First-principles data

With DFT (r2SCAN), we obtain for Sc4Pd15In in #123 a Sc 3d electron count per atom (filled states) of 1.7, a normalized first moment of the occupied Sc 3d projected density of states about E_F of -2.56 eV, a Pd 4d electron count per atom (filled states) of 9.3, a normalized first moment of the occupied Pd 4d projected density of states about E_F of -2.67 eV, an In 5s electron count per atom (filled states) of 1.2 and a normalized first moment of the occupied In 5s projected density of states about E_F of -5.59 eV.
Calculations on C12H12CuN12 in #15 with r²SCAN+rVV10 yield a Cu 3d electron count per atom (filled states) of 9.4, an occupied Cu 3d band centre relative to the VBM of -2.12 eV, a C 2p electron count per atom (filled states) of 2.7, an occupied C 2p band centre relative to the VBM of -5.61 eV, a N 2p electron count per atom (filled states) of 3.3 and an occupied N 2p band centre relative to the VBM of -4.97 eV.